DFT results

crystal, symmetry, system, observed, theory, remark, surface energy [J/m²]
tetragonal InBi (indium bismuthide), P4/nmm, "(100) surface, 9.8 Å thick layer", -, PBEsol, -, 0.49
orthorhombic NiCoFe₂(001) surface, Cmcm, 6.2 Å thick layer, -, PBEsol, doubtful: it includes the strain energy of another functional's geometry, 2.36
tetragonal Al₂Cu₂AgNi(110) surface, P4mm, 4.3 Å thick layer, -, PBE, -, 1.14
cubic AuLa(110) surface, Pm-3m, 5.3 Å thick layer, -, PBEsol, -, 0.82
monoclinic PdPtGeSi(010) surface, P2₁/m, 7.2 Å thick layer, -, PBE, doubtful: it includes the strain energy of another functional's geometry, 1.25
monoclinic In₂Sc₃N₅(100) surface, C2/m, 14.0 Å thick layer, -, PBEsol, -, 2.92
trigonal CoAuAs₂(10-10) surface, P-3m1, 13.3 Å thick layer, -, PBE, -, 0.51
rhombohedral HgZnSeTe(11-20) surface, R3m, 8.8 Å thick layer, -, PBE, -, 0.06
rhombohedral AlGaO₃(11-20) surface, R-3, 4.9 Å thick layer, -, r2SCAN, -, 1.86
orthorhombic Ni₃Cs₂Se₄(110) surface, Fmmm, 8.1 Å thick layer, -, PBE, -, 0.59
LiGaO2, I41/amd, "(001) surface, 8.5 Å film", -, LDA, doubtful: it includes the strain energy of another functional's geometry, 1.38
trigonal LuYLa₂O₆(11-20) surface, P3m1, 5.7 Å thick layer, -, MACE-MPA-0+D3(BJ) (machine-learned potential), doubtful: the cell's symmetry or starting geometry may have kept it from a lower structure, 1.46
rutile SnO2, P42/mnm, "(100) surface, 14.5 Å film", -, PBEsol, doubtful: it includes the strain energy of another functional's geometry, 1.27
trigonal AlGaNAs(11-20) surface, P3m1, 5.4 Å thick layer, -, PBEsol, doubtful: it includes the strain energy of another functional's geometry, 0.54
orthorhombic GaSc₂N₃(010) surface, Immm, 9.0 Å thick layer, -, PET-OMAD-S (machine-learned potential), -, 1.03
wurtzite GaN, P63mc, "(10-10) surface, 13.8 Å film", -, LDA, doubtful: it includes the strain energy of another functional's geometry, 1.93
WC-type NbN, P-6m2, "(11-20) surface, 7.3 Å film", -, rev-vdW-DF2, doubtful: it includes the strain energy of another functional's geometry, 3.32
orthorhombic Zn₂NiPt(110) surface, Pmmm, 10.7 Å thick layer, -, PET-OMat-S (machine-learned potential), -, 1.28
orthorhombic NiPtGe₂(100) surface, Pmn2₁, 7.2 Å thick layer, -, r2SCAN+rVV10, doubtful: it includes the strain energy of another functional's geometry, 1.63
Y2Al2GeSi, Amm2, "(010) surface, 8.0 Å film", -, PBEsol, -, 1.37
pyrite cobalt disulfide(001) surface, -, 5.4 Å thick layer, -, PBE, doubtful: it includes the strain energy of another functional's geometry, 0.58
tetragonal MgCuFeMo(110) surface, P4mm, 7.5 Å thick layer, -, RPBE, doubtful: it includes the strain energy of another functional's geometry, 1.46
fluorite cadmium fluoride(111) surface, Fm-3m, 19.0 Å thick layer, -, r2SCAN, -, 0.48
Sn2SSe, R-3m, "(11-20) surface, 6.2 Å film", -, PET-MAD-S 1.6 (machine-learned potential), -, 0.54
hexagonal yttrium oxide(0001) surface, P-3m1, 11.6 Å thick layer, "Y2O3 (cubic, Ia-3): mean surface energy 1.66 J/m² (surface enthalpy)", LDA, doubtful: it includes the strain energy of another functional's geometry, 1.12
Heusler SnMnNi₂(110) surface, -, 8.4 Å thick layer, -, RPBE, doubtful: it includes the strain energy of another functional's geometry, 1.19
L10 FeNi(110) surface, -, 8.7 Å thick layer, -, LDA, doubtful: it includes the strain energy of another functional's geometry, 3.07
rock-salt scandium antimonide(001) surface, Fm-3m, 14.7 Å thick layer, -, PBE, -, 0.53
tetragonal In₂Ni(101) surface, I4/mcm, 4.2 Å thick layer, -, PET-OMat-S (machine-learned potential), -, 0.67
orthorhombic FeMo₂(001) surface, Fmmm, 12.9 Å thick layer, -, EAM (force field), -, 2.41
zinc-blende gallium bismuthide(110) surface, -, 9.0 Å thick layer, -, CHGNet 0.3.0 (machine-learned potential), -, 0.22
orthorhombic WSiGe(010) surface, Cmmm, 15.9 Å thick layer, -, LDA, -, 2.17